Simulation summary

r2SCAN with a full core hole gives an O atom (of a hydroxyl; neighbours Zn at 2.00 Å (which has 4 O), In at 2.17 Å (5 O); H at 0.970 Å; 0.97 Å from the defect) at interstitial H (charge +1; as a hydroxyl; nearest metals Zn at 2.4 Å, Ga at 2.5 Å, In at 2.8 Å, In at 2.9 Å and Zn at 2.9 Å) in InGaZnO<sub>4</sub> in the amorphous state (remark: such values missed their lab check; a learned potential made the glass; includes a lasting rearrangement of the glass) a defect-induced shift of the same atom's O K-edge onset of 1.16 eV and an O K-edge XAS centroid shift vs. the same atom in the defect-free structure of 0.45 eV.